First-principles data

crystal	symmetry	case	method	remark	result
Ca3Zn	Pm-3m, No. 221	keeping the Ca3Mg lattice	DFT-HSE06	doubtful	⟨vF⟩ 4.983 10⁵ m/s
Ag4Ti2SeSTe4	Cm	-	HISS+SOC	-	calculated E_gap 1.04 eV
Mo2RuRh3Si2	I4mm, No. 107	-	MS-PBEl	-	DOS within ~0.4 eV of EF 0.470 states/eV per atom
Ga3AlPAs3	R3m, No. 160	-	DFT-HSE06	-	lattice parameter a 3.980 Å; lattice parameter c 39.01 Å; ρ 4.580 g/cc; average nearest-neighbor distance ⟨dNN⟩ 2.422 Å; shortest Ga–X distance (X in the first shell) 2.369 Å; maximum first-shell bond length around gallium 2.462 Å